Simulation summary

Q: What does PBEsol give for IrRu in R-3m?
A: The volumetric mass density is 17.77 g/cm³, the average nearest-neighbor distance ⟨dNN⟩ is 2.685 Å, the lattice parameter a is 2.685 Å, the c lattice constant is 13.18 Å and the Ru-site bond length averaged over the 12 nearest neighbours is 2.686 Å.

Task: estimate the MS2 result for ordered W0.5Mo0.5 in P2_1/m.
Answer: density of states within about 0.2 eV of the Fermi energy 0.508 states/eV per atom and mean Fermi velocity ⟨vF⟩ 7.460 10⁵ m/s

Q: What does PBEsol give for Ba2SrTi3O9 in Amm2?
A: The enthalpy of formation is -3.27 eV/atom.

Q: What does revPBE give for AgInSn in Cm (-1% (010) biaxial strain) (remark: doubtful)?
A: The mean Fermi velocity ⟨vF⟩ is 10.29 10⁵ m/s.

In the lab, PtSi (B31, Pnma) at ambient pressure shows a band gap of 0 eV (a metal, no gap).
Task: estimate the WC result for MnP-type platinum silicide (under an applied pressure of 1.5 GPa).
Answer: theoretical energy gap 0.00 eV

Task: estimate the rev-vdW-DF2 result for Ga2PCl in P-6m2.
Answer: average volume per atom 28.7 Å3/atom

Task: estimate the PBE+D3(BJ) result for PbSi4C7 in P-6 (under an applied pressure of 3 GPa).
Answer: lattice parameter a 5.316 Å, c lattice constant 6.197 Å, volumetric mass density 4.420 g/cm³, average nearest-neighbor distance ⟨dNN⟩ 1.690 Å, d_min(Pb–first shell) 2.176 Å and largest Pb–ligand distance in the first coordination shell 2.176 Å

Q: What does PBEsol give for LuCu2Si2 in I4/mmm (on the lattice of CaCu2Si2)?
A: The average nearest-neighbor distance ⟨dNN⟩ is 2.500 Å and the Lu-site bond length averaged over the 16 nearest neighbours is 3.118 Å.